Computed values

DFT-PBEsol predicts that CoYSi2 (Cmcm, No. 63) (remark: not checked against measurements) has an areal ballistic conductance for transport normal to the (001) plane of 0.772 ×10¹⁵ S/m², an areal ballistic conductance for transport normal to the (100) plane of 0.639 ×10¹⁵ S/m², an areal ballistic conductance for transport normal to the (010) plane of 0.331 ×10¹⁵ S/m², an areal ballistic conductance for transport normal to the (110) plane of 0.628 ×10¹⁵ S/m², an areal ballistic conductance for transport normal to the (101) plane of 0.714 ×10¹⁵ S/m² and an areal ballistic conductance for transport normal to the (011) plane of 0.757 ×10¹⁵ S/m². rev-vdW-DF2 predicts that an ordered monolayer of the alcohol C12H26O (R-OH → RO* + ½ H2, R = dodecyl) on bare (100)-oriented copper surface (5.26 × 10¹⁴ molecules/cm², 2 per cell) has a total number of gauche linkages in the tails of 0 per cell, a number of adsorbate–surface bonds averaged over the molecules of 3 per molecule and an average O–Cu bond length (molecule–surface) of 2.11 Å.